Simulation summary

DFT (r2SCAN) predicts that an In atom (bonded to 6 O; 2.90 Å from the defect) at interstitial H (charge -1; as a hydroxyl; nearest metals In at 2.6 Å, In at 2.6 Å, In at 2.8 Å, In at 2.9 Å and In at 3.3 Å) in amorphous In-Ga oxide (In:Ga = 2:1) (remark: not checked against measurements; a learned potential made the glass; metals trap two of the electrons, and in HSE06 such forms are almost never as stable as charge +1; without the cell's charged background, about 0.2 eV higher per unit of positive charge; with the core hole its sign may differ) has an initial-state indium 1s core-electron binding energy minus its mean value in the film without defects of -0.30 eV and an initial-state ΔBE(In 1s) vs. the same atom without the defect of 0.05 eV.

DFT (r2SCAN) predicts that an In atom (bonded to 5 O; 2.50 Å from the defect) at interstitial H (charge -1; as H on metal; nearest metals Ga at 1.6 Å, In at 2.5 Å, Ga at 2.7 Å, Ga at 2.8 Å and In at 3.5 Å) in a-In-Ga-O (cation ratio In:Ga = 1:2) (remark: not checked against measurements; a learned potential made the glass; usually not the lowest form at this charge; includes a lasting rearrangement of the glass; without the cell's charged background, about 0.2 eV higher per unit of positive charge; with the core hole its sign may differ) has an initial-state indium 1s core-electron binding energy minus its mean value in the film without defects of -0.31 eV and an initial-state ΔBE(In 1s) vs. the same atom without the defect of 0.14 eV.

DFT (r2SCAN) predicts that an In atom (bonded to 5 O; 3.65 Å from the defect) at two interstitial H from a split H2 (charge 0; as one H on metal and a hydroxyl; the metals nearest to either H are In at 1.7 Å, In at 2.7 Å, In at 2.8 Å, In at 2.9 Å and In at 3.2 Å) in a-In2O3 (remark: not checked against measurements; a learned potential made the glass; includes a lasting rearrangement of the glass; with the core hole its sign may differ) has an initial-state indium 1s core-electron binding energy minus its mean value in the film without defects of 0.16 eV and an initial-state ΔBE(In 1s) vs. the same atom without the defect of 0.02 eV.